Calculated properties

With PET-OMat-S (machine-learned potential), we obtain for cubic Ni$_7$Cu [#225] a cell volume per atom of 11 Å³/atom.
Calculations on rhombohedral MnCo$_4$Ga$_3$ [#166] ((0001) biaxial strain, ε = -1.2%) with r²SCAN+rVV10 yield a cell volume per atom of 11 Å³/atom.
With r2SCAN, we obtain for RaPbSO6 [P312] a cell volume per atom of 15 Å³/atom.
With r2SCAN, we obtain for monoclinic ordered CaPdRuSi$_{1.5}$Ge$_{0.5}$ [#5] a cell volume per atom of 17 Å³/atom.